[HSE] Sr2FeAlO5 (space group Cmc21, #36): largest sphere-integrated Fe moment magnitude = 3.84 μ_B, largest sphere-integrated O moment magnitude = 0.22 μ_B
[r²SCAN] Mg6CrN5 (space group P63/mcm, #193): E_form = -0.79 eV per atom
[r²SCAN] Sr4Pd (space group Pm-3m): mean atoms-in-molecules (AIM) basin volume for Sr = 42.2 Å3, mean atoms-in-molecules (AIM) basin volume for Pd = 58.9 Å3
[r²SCAN] LiPSeS2 (space group C2/m, #12): mean atoms-in-molecules (AIM) basin volume for Li = 4.1 Å3, mean atoms-in-molecules (AIM) basin volume for P = 11.9 Å3, mean atoms-in-molecules (AIM) basin volume for Se = 30.2 Å3, mean atoms-in-molecules (AIM) basin volume for S = 31.9 Å3